{"compound": "zinc blende ZnSe", "system": "Zn-site As (As_Zn), 1E20 defects/cc, defect charge +1, free-carrier scattering off", "method": "r2SCAN + T-matrix and Boltzmann transport", "remark": "this method missed its lab check on dopants that give free carriers; the defect's scattering is probably a little low", "mean phonon-defect scattering rate from the force-constant change alone (0.5 THz) [ns⁻¹]": 0.44, "mean phonon-defect scattering rate from the force-constant change alone (1 THz) [ns⁻¹]": 16, "mean phonon-defect scattering rate from the force-constant change alone (1.5 THz) [ns⁻¹]": 120, "mean phonon-defect scattering rate from the force-constant change alone (2 THz) [ns⁻¹]": 51, "mean phonon-defect scattering rate from the force-constant change alone (3 THz) [ns⁻¹]": 24}
{"compound": "AlSb (aluminium antimonide)", "space_group": "F-43m", "system": "Si at an interstitial site (Si_i), 1E20 defects/cc, defect charge +2, free-carrier scattering off", "method": "PBEsol (partly with r2SCAN force constants) + T-matrix and Boltzmann transport", "remark": "the same calculation in r2SCAN missed its lab check on dopants that give free carriers; the defect's scattering is probably a little low", "mean phonon-defect scattering rate from the force-constant change alone (0.5 THz) [ns⁻¹]": 0.056, "mean phonon-defect scattering rate from the force-constant change alone (1 THz) [ns⁻¹]": 1.8, "mean phonon-defect scattering rate from the force-constant change alone (1.5 THz) [ns⁻¹]": 63, "mean phonon-defect scattering rate from the force-constant change alone (2 THz) [ns⁻¹]": 55, "mean phonon-defect scattering rate from the force-constant change alone (3 THz) [ns⁻¹]": 46}
{"compound": "wurtzite BeO", "space_group": "P63mc", "system": "Sb on Be's site, charge +3, no free-carrier scattering, 1e20 defects/cm³", "method": "r2SCAN + T-matrix and Boltzmann transport", "remark": "this method missed its lab check on dopants that give free carriers; the defect's scattering is probably a little low; its structure depends on the supercell's size", "mean phonon-defect scattering rate from the force-constant change alone (3 THz) [ns⁻¹]": 1.8, "mean phonon-defect scattering rate from the force-constant change alone (4 THz) [ns⁻¹]": 7.2, "mean phonon-defect scattering rate from the force-constant change alone (6 THz) [ns⁻¹]": 83, "mean phonon-defect scattering rate from the force-constant change alone (8 THz) [ns⁻¹]": 200, "mean phonon-defect scattering rate from the force-constant change alone (12 THz) [ns⁻¹]": 180, "mean phonon-defect scattering rate from the force-constant change alone (16 THz) [ns⁻¹]": 180}
{"compound": "alpha-gallium mononitride", "system": "Ga-site Bi (Bi_Ga), 1E20 defects/cc, defect charge +2, free-carrier scattering off", "method": "HSE06 (partly with r2SCAN force constants) + T-matrix and Boltzmann transport", "remark": "the same calculation in r2SCAN missed its lab check on dopants that give free carriers; the defect's scattering is probably a little low; from a small supercell, whose images affect the defect strongly", "mean phonon-defect scattering rate from the force-constant change alone (1 THz) [ns⁻¹]": 0.020, "mean phonon-defect scattering rate from the force-constant change alone (1.5 THz) [ns⁻¹]": 0.11, "mean phonon-defect scattering rate from the force-constant change alone (2 THz) [ns⁻¹]": 0.41, "mean phonon-defect scattering rate from the force-constant change alone (3 THz) [ns⁻¹]": 2.8, "mean phonon-defect scattering rate from the force-constant change alone (4 THz) [ns⁻¹]": 27, "mean phonon-defect scattering rate from the force-constant change alone (6 THz) [ns⁻¹]": 37}
{"compound": "rock salt magnesium monoxide", "system": "Zn at an interstitial site (Zn_i), neutral, defect concentration 1 × 10²⁰ cm⁻³", "method": "r2SCAN + T-matrix and Boltzmann transport", "remark": "this method missed its lab check", "mean phonon-defect scattering rate from the force-constant change alone (2 THz) [ns⁻¹]": 5.0, "mean phonon-defect scattering rate from the force-constant change alone (3 THz) [ns⁻¹]": 31, "mean phonon-defect scattering rate from the force-constant change alone (4 THz) [ns⁻¹]": 300, "mean phonon-defect scattering rate from the force-constant change alone (6 THz) [ns⁻¹]": 270, "mean phonon-defect scattering rate from the force-constant change alone (8 THz) [ns⁻¹]": 290, "mean phonon-defect scattering rate from the force-constant change alone (12 THz) [ns⁻¹]": 310}
{"compound": "ZnInGaO4 (IGZO)", "space_group": "R3m", "system": "In-site Hf (Hf_In), ordered host, 1×10²⁰ defects per cm³ in charge state +1, excluding free-carrier scattering", "method": "r2SCAN + T-matrix and Boltzmann transport", "remark": "this method missed its lab check on dopants that give free carriers; the defect's scattering is probably a little low; the real, disordered material conducts heat much less well", "mean phonon-defect scattering rate from the force-constant change alone (0.5 THz) [ns⁻¹]": 0.0038, "mean phonon-defect scattering rate from the force-constant change alone (1 THz) [ns⁻¹]": 0.061, "mean phonon-defect scattering rate from the force-constant change alone (1.5 THz) [ns⁻¹]": 12, "mean phonon-defect scattering rate from the force-constant change alone (2 THz) [ns⁻¹]": 1.1, "mean phonon-defect scattering rate from the force-constant change alone (3 THz) [ns⁻¹]": 32}
{"compound": "bixbyite diindium trioxide", "system": "In-site B (B_In), In site of C2 symmetry, charge state +3, 1 unpaired electrons, B displaced off the site, carrier scattering excluded, 1×10^20 cm^-3 defects", "method": "PBEsol (partly with r2SCAN force constants) + T-matrix and Boltzmann transport", "remark": "the same calculation in r2SCAN missed its lab check on dopants that give free carriers; the defect's scattering is probably a little low; leaves out scattering by the defect's spin or reorientation; rough, as an atom is too loosely held to be harmonic", "mean phonon-defect scattering rate from the force-constant change alone (0.5 THz) [ns⁻¹]": 0.24, "mean phonon-defect scattering rate from the force-constant change alone (1 THz) [ns⁻¹]": 4.3, "mean phonon-defect scattering rate from the force-constant change alone (1.5 THz) [ns⁻¹]": 42, "mean phonon-defect scattering rate from the force-constant change alone (2 THz) [ns⁻¹]": 110, "mean phonon-defect scattering rate from the force-constant change alone (3 THz) [ns⁻¹]": 160, "mean phonon-defect scattering rate from the force-constant change alone (4 THz) [ns⁻¹]": 140}
{"compound": "α-germanium", "system": "substitutional Co impurity (Co_Ge), charge state q = 0, spin S = 1/2, defect density 1×10²⁰ cm⁻³", "method": "PBEsol (partly with r2SCAN force constants) + T-matrix and Boltzmann transport", "remark": "the same calculation in r2SCAN missed its lab check; leaves out scattering by the defect's spin or reorientation; from a small supercell, whose images affect the defect strongly; the host's gap nearly or wholly closes in this functional; sensitive to a small gap between the defect's levels", "mean phonon-defect scattering rate from the force-constant change alone (0.5 THz) [ns⁻¹]": 0.18, "mean phonon-defect scattering rate from the force-constant change alone (1 THz) [ns⁻¹]": 3.9, "mean phonon-defect scattering rate from the force-constant change alone (1.5 THz) [ns⁻¹]": 60, "mean phonon-defect scattering rate from the force-constant change alone (2 THz) [ns⁻¹]": 68, "mean phonon-defect scattering rate from the force-constant change alone (3 THz) [ns⁻¹]": 71, "mean phonon-defect scattering rate from the force-constant change alone (4 THz) [ns⁻¹]": 8.3}
{"compound": "wurtzite aluminium nitride", "system": "Ti at an interstitial site (Ti_i), 1 × 10^20 defects per cm^3, each with charge +2 and 2 unpaired electrons, no phonon scattering by free carriers", "method": "HSE06 (partly with r2SCAN force constants) + T-matrix and Boltzmann transport", "remark": "the same calculation in r2SCAN missed its lab check on dopants that give free carriers; the defect's scattering is probably a little low; leaves out scattering by the defect's spin or reorientation", "mean phonon-defect scattering rate from the force-constant change alone (2 THz) [ns⁻¹]": 0.43, "mean phonon-defect scattering rate from the force-constant change alone (3 THz) [ns⁻¹]": 3.2, "mean phonon-defect scattering rate from the force-constant change alone (4 THz) [ns⁻¹]": 22, "mean phonon-defect scattering rate from the force-constant change alone (6 THz) [ns⁻¹]": 83, "mean phonon-defect scattering rate from the force-constant change alone (8 THz) [ns⁻¹]": 150, "mean phonon-defect scattering rate from the force-constant change alone (12 THz) [ns⁻¹]": 210}
{"compound": "zinc blende indium monophosphide", "system": "C at an interstitial site (C_i), 1E20 defects/cc, defect charge +2, free-carrier scattering off", "method": "HSE06 (partly with r2SCAN force constants) + T-matrix and Boltzmann transport", "remark": "the same calculation in r2SCAN missed its lab check on dopants that give free carriers; the defect's scattering is probably a little low; from a small supercell, whose images affect the defect strongly", "mean phonon-defect scattering rate from the force-constant change alone (0.5 THz) [ns⁻¹]": 0.29, "mean phonon-defect scattering rate from the force-constant change alone (1 THz) [ns⁻¹]": 20, "mean phonon-defect scattering rate from the force-constant change alone (1.5 THz) [ns⁻¹]": 100, "mean phonon-defect scattering rate from the force-constant change alone (2 THz) [ns⁻¹]": 65, "mean phonon-defect scattering rate from the force-constant change alone (3 THz) [ns⁻¹]": 70}